DFT results

Q: What does r2SCAN give for Cl on O's site in amorphous In-Ga-Zn oxide (In:Ga:Zn = 4:2:3) (charge +1, as a chloride ion, with Cl bonded to In at 2.48 Å, In at 2.67 Å, In at 2.75 Å) (remark: a learned potential made the glass)?
A: The highest harmonic LVM wavenumber of the defect in a rigid host is 281 cm^-1 and the net Bader charge of that chlorine atom is -0.66 e.

Task: estimate the r2SCAN result for Cl on O's site in amorphous InGaZnO4 of low density (5.24 g/cm³) (charge -1, as a chloride ion, with two electrons trapped near it, with Cl bonded to Zn at 2.33 Å, In at 2.73 Å) (remark: a learned potential made the glass; in a larger cell the conduction band may take its electrons; the ion has left its site, so it's more like an interstitial near a neutral vacancy).
Answer: highest harmonic LVM wavenumber of the defect in a rigid host 255 cm^-1 and net Bader charge of that chlorine atom -0.70 e